{"formula": "Ge₂LaRh₄(100) surface", "sg": "P4₂/mnm, tetragonal", "case": "film 11.6 angstroms in thickness", "xc": "BEEF-vdW", "calculated band gap [eV]": 0.00}
{"formula": "HgMnSe₂(112̄0) surface", "sg": "R3̄m, rhombohedral", "case": "film 6.7 angstroms in thickness", "xc": "HSE06", "remark": "doubtful: it includes the strain energy of another functional's geometry", "surface energy [J/m2]": 0.33}
{"formula": "Cu₂S₃Zr(001) surface", "sg": "C2/m, monoclinic", "case": "film 19.2 angstroms in thickness", "xc": "PBEsol", "electron affinity [eV]": 4.40}
{"formula": "SbAgSe2", "sg": "R-3m", "xc": "PET-OMat-S (machine-learned potential)", "volume [Å³/atom]": 24.2}
{"formula": "MgScS2", "sg": "R-3m", "case": "(11-20) surface, 5.4 Å film", "xc": "r2SCAN+rVV10", "surface energy [J/m2]": 1.25}
{"formula": "Ga₃Pt₂Sc₃(101̄0) surface", "sg": "P6̄2m, hexagonal", "case": "film 6.1 angstroms in thickness", "xc": "r2SCAN+SOC", "work function [eV]": 3.52}
{"formula": "TaW₃", "sg": "Immm, orthorhombic", "xc": "MACE-MPA-0 (machine-learned potential)", "bulk modulus [GPa]": 345}
{"formula": "BiSb5Se3Te6", "sg": "P3m1", "case": "neutral Se interstitial, 45-atom cell, from the pure elements", "xc": "HSE06+D3(BJ)", "remark": "doubtful: it includes the strain energy of another functional's geometry", "formation energy [eV]": 0.62}
{"formula": "Ag4Sn", "sg": "I4/m", "xc": "PBEsol", "lattice constant a [Å]": 6.526, "lattice constant c [Å]": 4.180, "density [g/cm³]": 10.26, "mean distance to the nearest neighbour [Å]": 2.877, "mean distance from Ag to its 12 nearest neighbours [Å]": 2.929, "lab value": "Ag4Sn (Mg type (hP2), P63/mmc): density 10 g/cm³"}
{"formula": "Sc₂Se", "sg": "I4/mmm, tetragonal", "xc": "rMS-RPBEl", "density of states within about 0.4 eV of the Fermi level [states/eV per atom]": 0.762}
{"formula": "VAgAl2", "sg": "P4/mmm", "case": "(110) surface, 9.7 Å film", "xc": "r2SCAN+D3(BJ)-ATM", "density of states within about 0.2 eV of the Fermi level [states/eV per atom]": 0.351}
{"formula": "Hf₂MgS₄", "sg": "C2/m, monoclinic", "xc": "PBEsol", "lowest optical phonon at the zone centre (negative if imaginary) [cm⁻¹]": 98.27}